Simulation summary

1. Mg and Si co-doped wurtzite AlN (16.7% and 16.7% of cation sites, respectively), (0001) film, equibiaxial strain +3%, one SQS realization, cell contents Al$_{32}$Mg$_8$Si$_8$N$_{48}$: DFT (r2SCAN) (remark: not checked against measurements) longitudinal sound speed along c at open circuit 10.05 km/s